We ran r²SCAN on CsYF₄ (Cmcm) and found that its density ρ is 3.74 g cm⁻³, its E_hull (compound itself excluded from the hull) is 41 meV per atom and its E_coh per atom is 5.34 eV/atom.
When thiodithiazyl dichloride (P2₁) is calculated with r²SCAN+D4, the average volume per atom is 23 Å³ per atom.
We ran r²SCANh on thallous oxide (R3̄m) and found that its calculated bandgap is 1.2 eV.
When ordered BaTa₂Se₂.₅S₁.₅ (Cm) is calculated with r²SCAN+rVV10, the magnetic moment is 0.0 μ_B/atom.
When SrNiTeO₆ (P6₃22) (element: Li) is calculated with r²SCAN+U, the average voltage V_ave on Li uptake is 3.56 V and the interstitial lithium storage capacity is 71 mAh/g.
When LiLaAs (P63/mmc) is calculated with GGA-PBE, the density ρ is 5.46 g cm⁻³, the E_hull (compound itself excluded from the hull) is -4 meV per atom, the E_coh per atom is 3.98 eV/atom and the total density of states (TDOS) at E_F is 0.60 per eV per atom.
When Rb₂PdTe (Cmcm) is calculated with HSE, the formation energy per atom is -0.8 eV/atom.
We ran HSE on dysprosium(III) iodide (P3̄1m) (remark: 4f levels left out) and found that its calculated smallest direct band-gap energy E_g,dir is 3.76 eV.
When K₃AsO₃S (R3c) is calculated with r²SCAN, the magnetic moment is 0.0 μ_B/atom.
When orthorhombic MnNiGe is calculated with r²SCAN, the largest local moment is 3.53 μ_B, the μ_0M_s is 0.98 T, the magnitude of the spin polarisation of the Fermi-level density of states is 3 % and the energy by which FM order is favored over the best competing order is 38.4 meV per magnetic atom.
We ran r²SCAN on Ba2WMoO6 (Fm-3m) and found that its bulk modulus B_0 is 177 GPa.
When Tm₂HfO₄Br₂ (Ccce) is calculated with GGA-PBE, the density ρ is 7.27 g cm⁻³ and the E_hull (compound itself excluded from the hull) is 49 meV per atom.
We ran HSE on LiLuI₄ (P2/c) and found that its calculated bandgap is 3.8 eV.
When La3(CN2)4I (P21/m) is calculated with a learned potential, harmonic, on a structure that the potential relaxed and DFT didn't, the lowest Γ-point optical phonon frequency from a machine-learned potential (negative if imaginary) is 21 cm-1, the highest zone-centre mode wavenumber from an ML force field neglecting LO/TO splitting is 2052 cm-1, the minimum phonon frequency over cell-doubling q-points with a machine-learned interatomic potential (negative values denote imaginary frequencies) is 10 cm-1, the largest imaginary phonon frequency from a machine-learning potential (given as negative, 0 if none) is 0 cm-1, the upper limit of the phonon spectrum predicted by an ML potential is 2224 cm-1 and the MLIP-predicted mean phonon wavenumber is 521 cm-1.
When PbBiO4 (Cmmm) is calculated with r²SCAN, the average volume per atom is 15 Å³ per atom.
In the lab, CuCl (F-43m) shows a density of 4.1 g/cm³ and a cohesive energy of 142.7 kcal/mol. We ran r²SCAN+rVV10 on cuprous chloride (Fm3̄m) and found that its density ρ is 5.11 g cm⁻³, its E_hull (compound itself excluded from the hull) is 170 meV per atom and its E_coh per atom is 3.19 eV/atom.
We ran GGA-PBE on CsMnFeS₃ (C222₁) and found that its formation energy per atom is -0.9 eV/atom.
We ran HSEsol on wurtzite cadmium sulphide and found that its magnetic moment is 0.0 μ_B/atom.
When zircon-type terbium vanadate is calculated with r²SCAN, the density ρ is 5.65 g cm⁻³ and the E_hull (compound itself excluded from the hull) is -211 meV per atom.
When FeThRuO₆ (P2₁/m) is calculated with r²SCAN+U, the average volume per atom is 13 Å³ per atom.
When BaMgGe (P4/nmm) is measured, the density is 4.56 g/cm³ (anti-PbFCl type, from cell volume, X-ray). We ran GGA-PBE on BaMgGe (P4/nmm) and found that its density ρ is 4.45 g cm⁻³, its E_hull (compound itself excluded from the hull) is -107 meV per atom, its E_coh per atom is 2.92 eV/atom and its total density of states (TDOS) at E_F is 0.096 per eV per atom.
When Ba₂NdBiO₆ (P2₁/c) is calculated with GGA-PBE, the formation energy per atom is -2.3 eV/atom.
When SrZrSiO₅ (C2/c) is calculated with r²SCAN, the formation energy per atom is -3.4 eV/atom.
When B2O3 (amorphous) is measured, the optical gap is 7.2 eV. We ran HSE on boron trioxide (P4₁2₁2) and found that its calculated bandgap is 7.5 eV.